Calculated properties

Compound, Symmetry, Case, Method, Remark, Result
BaMg2LaCo, P4/mmm, -, PBEsol, -, length of lattice vector a 5.264 Å; c lattice constant 4.948 Å; D_calc 4.648 g cm⁻³; mean distance to the closest neighbouring atom 2.765 Å
trigonal ScLiSe2, P3m1, -, r2SCAN, -, theoretical bandgap energy 1.82 eV
orthorhombic ordered Sc0.2In0.6Al0.2N, Imm2, (001)-plane biaxial strain: +3%, r2SCAN+SOC, -, theoretical bandgap energy 0.91 eV
WVS2Te2, P-6m2, spins alternating (10-10) planes, rev-vdW-DF2, -, theoretical bandgap energy 0.00 eV
monoclinic ordered Ge0.125Si0.875, Cm, (010)-plane biaxial strain: +1.6%, LDA, -, theoretical bandgap energy 0.35 eV
GaAlNSb, Pmn21, -, optB88-vdW, -, ΔHf -0.31 eV per atom
rhombohedral FeBiO3, R3c, (11-20)-plane biaxial strain: +2%, HSE06, doubtful, harmonic mean of the directional hole effective masses 1.832 m0
rhombohedral ordered PbS0.4Se0.4Te0.2, R3m, -, mTASK, -, theoretical lowest direct bandgap 1.502 eV
monoclinic MnCu2SiSSe3, Cm, -, PBE0, -, largest single-site spin moment (m_max) 4.474 μB
C6H14Fe2N4O4S2, P-1, -, r2SCAN+D3(BJ), -, ΔHf -0.24 eV per atom
hexagonal AgCuBi2O4, P-6m2, -, EV93, -, harmonic mean of the directional hole effective masses 1.809 m0
triclinic C11H17NO3, P1, uniaxial [001] strain of +1.5%, HSE06+D3(BJ), -, theoretical lowest direct bandgap 5.679 eV
K2AlGaSe4, C2, C2 order with 100% unlike pairs, HSE12s, -, theoretical bandgap energy 3.62 eV
tetragonal AlRu8, I4/mmm, -, PBEsol, -, theoretical bandgap energy 0.00 eV
tetragonal Cu2Ca3O4Cl2, I4/mmm, (100)-plane biaxial strain: +2%, WC, -, density of states N(E) averaged over approximately EF ± 0.4 eV 0.151 states/eV per atom
hexagonal AlNiTi, P63/mmc, -, HSE06, -, average volume per atom 13.6 Å³ per atom
α-AuTi, -, uniaxial [001] strain of -1.6%, vdW-DF, -, density of states N(E) averaged over approximately EF ± 0.2 eV 0.553 states/eV per atom; mean Fermi velocity ⟨vF⟩ 3.853 10⁵ m/s
cubic AlCr4Mo, F-43m, -, revTPSS, -, ΔHf -0.03 eV per atom
Sc4CoCu3, P4/mmm, -1.2% biaxial strain in the (001) plane, HSE06, doubtful, largest single-site spin moment (m_max) 1.528 μB
monoclinic CoAuNa2O4, Pm, (100)-plane biaxial strain: +1%, HSE06, -, magnetization M 0.00 μB per atom
rhombohedral Ga5N2P2Sb, R3m, -, r2SCAN, -, ΔHf -0.14 eV per atom
Pb7Se3Te4, R-3m, R-3m order with 14% unlike pairs, PBEsol, -, ΔE relative to the R3m configuration 0.525 meV per atom
tetragonal NbMo2Ge2, P4/mbm, -, revTPSS, -, theoretical bandgap energy 0.00 eV
tetragonal MoLi2NaO4, P-421m, -, r2SCAN, -, average volume per atom 9.2 Å³ per atom